Computed values

Compound	Case	Theory	Remark	Energy change on moving the solute from a substitutional site in bulk Ir to the most stable segregation site [eV]
Co at the Σ3 (111)[1-10] symmetric tilt grain boundary in fcc Ir	one solute atom per 0.77 nm²	RPBE	the same calculation in r2SCAN missed its lab check	-0.13